{"formula": "BaAgSeF", "sg": "P4/nmm", "case": "electrons", "xc": "r²SCAN+SOC", "absolute Seebeck coefficient S(T = 300 K) at doping level N = 1e+18 cm⁻³ [μV K⁻¹]": -357, "absolute Seebeck coefficient S(T = 300 K) at doping level N = 1e+19 cm⁻³ [μV K⁻¹]": -172, "absolute Seebeck coefficient S(T = 300 K) at doping level N = 1e+20 cm⁻³ [μV K⁻¹]": -51}